Calculations on Al2TeO6 (P4_2/mnm) with PBE-1/2 yield a difference between the minimum direct gap and the fundamental gap in PBE-1/2 of 0.00 eV.